First-principles data

* m-hafnium(IV) oxide, fluorine-lutetium pair (FO–LuHf), charge +1, spin 1/2, on the O site with 3 Hf at a mean 2.08 Å, about C1 symmetry, nucleus: F with 2 Hf at 2.11 to 2.27 Å and 1 Lu at 2.22 Å, part of the defect, 2.8 Å from the atom with the most spin: HSE06 N↑ − N↓ in the atom's Voronoi cell 0.001 electrons, p contribution to the site's PAW-sphere spin magnetisation 0.001 electrons
* hydrolysis of B-N in B(OH)₂-NHBH₂ (boron nitride cluster model) by H2O, H₃PO₄-assisted, in aqueous solution, 3 additional explicit H₂O, etchant at 1 mol L⁻¹, associative reaction path: ωB97M-V/C-PCM//B3LYP-D4 (remark: this method missed its lab check) relative free energy ΔG of the adduct IM1 at 25 °C (separated reactants taken as zero) 65.0 kJ mol⁻¹
* first transition state in GaN etching by aqueous HF with H₃O⁺, modeled as Ga-N bond breaking in the Ga(OH)F(H₂O)-NHGa(OH)₂(H₂O) cluster, 3 further explicit waters, etchant at 1 mol/L, its parts already together, a path on which the metal first binds the new group; at this point: Ga-F forms: ωB97M-V/SMD//B3LYP-D4 Wiberg bond order between the central Ga and the leaving N 0.54, intrinsic atomic orbital (IAO) charge on the Ga center 1.37 e, intrinsic atomic orbital (IAO) charge of the departing nitrogen -0.94 e, bond order (Wiberg) of the nascent Ga–F bond 0.09
* bare Mo(110), C atom (bonded to H and 2 C, and to 3 Mo of the surface; one of 2 alike) of intact adsorbed NiCp2, coverage 0.89 per nm²: PBEsol ΔSCF on r2SCAN+rVV10 geometries (remark: not checked against measurements; partly dissociated, with a bond stretched by over 18%; at best metastable, as a reacted form is lower) work-function-corrected C 1s binding energy shift vs. C with 4 bonded H neighbours in CH₄ vapour (Φ of the adsorbate-free surface added) -1.49 eV
* C (carbon) (Fd3̄m, cubic), titanium on a lattice site (TiC), charge +1, spin 1/2, about C1 symmetry, nucleus: C with 4 C at 1.48 to 1.57 Å, 2.68 Å from the atom with the most spin: HSE06 smallest-magnitude principal value of the ¹³C hyperfine tensor 7.34 MHz, middle principal component of the carbon-13 HFC tensor (ordered by magnitude) 7.58 MHz, principal ¹³C hyperfine coupling constant of largest magnitude 9.46 MHz, core contribution to A_iso(¹³C) -0.22 MHz
* amorphous GaZnO_x (Ga/Zn = 2/1), H atom (neighbours Ga at 1.54 Å (which has 3 O); nearest O at 2.80 and 2.87 Å) at interstitial H (charge -1; as H on metal; nearest metals Ga at 1.5 Å, Ga at 3.3 Å, Zn at 3.3 Å, Ga at 3.3 Å and Ga at 3.4 Å): LAK on r2SCAN geometries (remark: such values missed their lab check, which had only other elements; a learned potential made the glass; usually not the lowest form at this charge; includes a lasting rearrangement of the glass) quadrupolar coupling C_Q(²H) 0.082 MHz, electric field gradient asymmetry parameter 0.04
* bare bixbyite In2O3(111), band of the Hf-Cl stretch of Cl bonded to Hf (the lower in wavenumber of 2 such; one mode per cell) at the reacting site after the step HfCl4 → HfCl3* + Cl*, 1.8 nm² cell: r2SCAN+rVV10 (remark: not checked against measurements; the product may have lower forms) per-cell infrared absorption intensity for light polarized normal to the surface 24 km/mol
* the reaction SiCl4* → SiCl3* + Cl* on Co/Si-terminated CoSi(100) precovered with 3.4 PF3 per nm², 1.17 nm² cell: r2SCAN+rVV10//rev-vdW-DF2 (remark: the same calculation in rev-vdW-DF2 missed its lab check on clean surfaces' barriers; DFT didn't follow the whole path; the slab's lower magnetic state isn't used) activation barrier relative to the adsorbed reactant 0.43 eV, transition-state energy relative to that on the clean surface, both referenced to the gas phase -0.29 eV
* OH-terminated β-Ga₂O₃(010) with 5.8 terminal and 5.8 bridging hydroxyls per nm², C atom (in CHO2; bonded to H and 2 O) of the adsorbed product of the step OH* + HCOOH → O2CH* + H2O, 0.73 nm⁻² coverage: PBEsol ΔSCF on r2SCAN+rVV10 geometries (remark: not checked against measurements; the product may have lower forms; less sure, as electrons probably drifted into a level that the hole pulls down) C 1s XPS chemical shift with respect to C bound to H and 2 O in gas-phase HCOOH -1.96 eV
* dissociation of adsorbed Ni(CH₂CHCH₂)₂ into adsorbed Ni(CH₂CHCH₂)(CH₂CHCH) and H on CH₃-precovered Ni/Si-terminated NiSi(111) (5.2 CH₃/nm²), lateral cell area: 1.16 nm²: harmonic transition-state theory on r2SCAN+rVV10//rev-vdW-DF2 (remark: the same calculation in rev-vdW-DF2 missed its lab check on clean surfaces' barriers; the surface itself rearranges; the layer rearranges into a higher form than its reference, and a lower one may exist; may be too fast, as any rise to the separated fragments isn't counted) log10(k1/s⁻¹), forward step, T = 200 °C -2.6, log10(k1/s⁻¹), forward step, T = 300 °C -0.5, log10(k1/s⁻¹), forward step, T = 400 °C 1.0, log10 of the probability of reaction per impinging gas molecule at 300 °C, provided the layer does not block it -12.6
* amorphous InZnO_x (In/Zn = 2/1), O atom (bonded to 3 In and 1 Zn at 2.11 to 2.27 Å), pristine, quenched model 5: r2SCAN (remark: such values missed their lab check; a learned potential made the glass) oxygen-17 quadrupolar coupling C_Q 3.37 MHz, electric field gradient asymmetry parameter 0.46
* amorphous InGaO_x (In/Ga = 1/2), Ga atom (bonded to 5 O at 1.84 to 2.20 Å), pristine, quenched model 4: HSE06 on r2SCAN geometries (remark: such values missed their lab check; a learned potential made the glass) NQCC C_Q for Ga-71 18.2 MHz
* IrSi (iridium monosilicide) (Pnma, orthorhombic), Ta in solid solution, chemical-potential range limited by precipitation of the pure elements or by vacancies forming spontaneously, without other compounds as competing phases: optB86b-vdW on r2SCAN geometries (remark: the same calculation in r2SCAN missed its lab check; this route is in doubt) Ir-rich equilibrium activation enthalpy of diffusion via V_Ir, with its most stable site as the zero of energy 5.45 eV, equilibrium activation energy for diffusion by the Ir vacancy mechanism, relative to its most stable site (Si-rich limit) 3.28 eV
* rock salt ZnO with Li on 4.17% of the cation sites and B on 4.17% of the cation sites, stress-free, one quasi-random Zn44Li2B2O48 cell: PBEsol (remark: not checked against measurements) a 4.265 Å
* amorphous In-Ga oxide (In:Ga = 1:5), O atom (bonded to 2 In and 1 Ga; 2.52 Å from the defect) at interstitial H (charge +1; as a hydroxyl; nearest metals Ga at 2.4 Å, In at 2.6 Å, Ga at 2.7 Å, Ga at 2.9 Å and Ga at 3.0 Å): LAK on r2SCAN geometries (remark: such values missed their lab check; a learned potential made the glass) oxygen-17 quadrupolar coupling C_Q 4.40 MHz
* cassiterite (tin(IV) oxide), aluminum-tantalum pair (AlSn–TaSn), charge +1, spin 1/2, about Cs symmetry, nucleus: O with 1 Al at 1.93 Å and 2 Sn at 2.10 Å, 2.7 Å from the atom with the most spin, mean of 2 alike: HSE06 p contribution to the site's PAW-sphere spin magnetisation 0.040 electrons
* amorphous In-Ga-Zn-O (In:Ga:Zn = 1:3:2), O atom (bonded to 2 Ga and 1 Zn; 3.31 Å from the defect) at an O vacancy with one H 2.1 Å away (charge -1; as H on metal; the missing O was bonded to 1 In, 1 Ga and 1 Zn; the metals nearest to the vacant site are Zn at 1.5 Å, Ga at 1.6 Å, In at 2.4 Å, Ga at 3.1 Å and Zn at 3.3 Å): LAK on r2SCAN geometries (remark: such values missed their lab check; a learned potential made the glass; the structure isn't a minimum in HSE06; metals trap two of the electrons, and in HSE06 such forms are almost never as stable as charge +1) oxygen-17 quadrupolar coupling C_Q 4.88 MHz
* reaction Ir(MeCp)(cod)* → Ir(cyclo[C(CH2)CHCHCHCH])(cod)* + H* on Ir(111) precovered with 7.4 O per nm², 1.61 nm² cell, cod: 1,5-cyclooctadiene: harmonic transition-state theory on RPBE//rev-vdW-DF2 (remark: includes a transfer of charge that depends on the cell, and is probably overstated; may be too fast, as any rise to the separated fragments isn't counted; the reactant is unbound in this method, so this means little) log10(k1/s⁻¹), forward step, T = 200 °C -4.5, log10(k1/s⁻¹), forward step, T = 300 °C -1.6, log10(k1/s⁻¹), forward step, T = 400 °C 0.4
* (0001) surface of GaN, three quarters of its topmost gallium atoms capped by NH₂ and the remainder by NH₃, after exchanging 2.9 NH₂ per square nanometer for chlorine, A = 1.05 nm² per surface cell: r2SCAN+rVV10 (remark: the polar slab has an unscreened field) mean net atomic charge (Bader) before modification, surface Ga that gains 1 added Cl neighbours 1.68 e, q_Ga from Bader analysis, averaged over surface Ga with 1 bonded added Cl, after modification 1.66 e, mean Ga–N back-bond length before modification, for back bonds that stay intact, surface Ga bonded to 1 of the added Cl 1.949 Å, final mean length of surviving Ga–N back bonds at surface Ga coordinated by 1 added Cl 1.928 Å
* wurtzite GaN with Sr on 12.5% of the cation sites and Zr on 12.5% of the cation sites, stress-free, one quasi-random Ga36Sr6Zr6N48 cell, uniform polarization reversal through the layered hexagonal structure: r2SCAN+rVV10 (remark: not checked against measurements) ferroelectric switching energy barrier 326.1 meV per formula unit, E_reversed − E_initial (dopants fixed in place) -5.3 meV per formula unit, Ps along c (ΔP/2) 117.9 μC/cm2
* gas-phase ion-pair formation e⁻ + GaMe3(py) → GaMe3⁻ + pyridine⁺ + e⁻, py: pyridine: r2SCAN-D4//ωB97X-D3(BJ) (remark: not checked against measurements) thermochemical threshold at 0 K 9.68 eV
* amorphous InZnO_x (In/Zn = 1/3), O atom (bonded to 4 Zn; 3.95 Å from the defect) at an O vacancy (charge +2; the missing O was bonded to 3 In and 1 Zn; nearest metals In at 2.0 Å, Zn at 2.3 Å, In at 2.4 Å, In at 2.7 Å and In at 3.5 Å): r2SCAN (remark: such values missed their lab check; a learned potential made the glass; includes a lasting rearrangement of the glass) oxygen-17 quadrupolar coupling C_Q 2.50 MHz, electric field gradient asymmetry parameter 0.51
* Co (cobalt metal) (Fm3̄m, cubic), [100] tensile deformation with full transverse and shear relaxation: PBEsol (remark: past the first instability in PBEsol) d(Co–Co) (most elongated Co–Co bond, tensile strain ε = 45%) 2.986 Å, d(Co–Co) (most elongated Co–Co bond, tensile strain ε = 47.5%) 3.021 Å
* a 6-layer stack of WSe2 in AbA CaC AbA BcB CaC AbA stacking, sites lettered from the bottom, anions in capitals: optB86b-vdW (remark: not checked against measurements) atom-averaged electrostatic potential of layer 2 minus that of layer 1 (counting from the bottom) 57.3 mV, atom-averaged electrostatic potential of layer 3 minus that of layer 2 (counting from the bottom) -49.4 mV, atom-averaged electrostatic potential of layer 4 minus that of layer 3 (counting from the bottom) -50.7 mV, atom-averaged electrostatic potential of layer 5 minus that of layer 4 (counting from the bottom) -50.8 mV, atom-averaged electrostatic potential of layer 6 minus that of layer 5 (counting from the bottom) -58.5 mV